Calculated properties

GaCuSi2O6 in R3, +2% (0001) biaxial strain, out-of-plane dimension fixed / PBEsol / energy relative to the unstrained cell: 11.40 meV/atom / mean in-plane stress, positive in tension: 10.89 GPa